At the PET-MAD-S 1.6 (machine-learned potential) level, Pd2GaSb (palladium gallium antimonide) (Pmn2_1, No. 31) shows a formation energy of -0.52 eV per atom.